Simulation summary

With N12-SX, we obtain for Cs2NaAsF6 (space group Fm-3m) a calculated bandgap energy of 6.11 eV.
Calculations on Hg4Be3Se2Te5 (space group R3m) with r2SCAN yield a ρ of 6.841 g/cm3, an avg. NN distance rNN of 2.526 Å, a cell length a of 4.270 Å, a unit cell dimension c of 74.97 Å and a Be-site bond length averaged over the 4 nearest neighbours of 2.507 Å.
Calculations on Sr4BaO5 (space group I4/m) with HSE06 yield a calculated min. direct gap of 3.986 eV.
With r2SCAN, we obtain for Pd6NiBi (space group P4/mmm) (remark: doubtful) a V/N of 15.7 Å³ per atom.
Calculations on Pb2CdSnTe4 (space group P4/mmm) (ordered, space group P4mm, 57% unlike pairs) with MS-B86bl (remark: doubtful: it includes the strain energy of another functional's geometry) yield a ΔE relative to the P4mm ordered structure (29% unlike pairs) of 6.155 meV per atom.
With GFN1-xTB (tight binding), we obtain for Ti2V2CN3 (space group Cmmm) (+2.4% uniaxial strain along [001]) a V/N of 8.5 Å³ per atom.
Calculations on In2WBr6 (space group Fm-3m) with LDA yield a ΔHf of -0.77 eV/atom.
Calculations on Rb2NiF5 (space group P4/mmm) ((110)-layered antiferromagnetic order) with PBEsol yield a V/N of 17.7 Å³ per atom.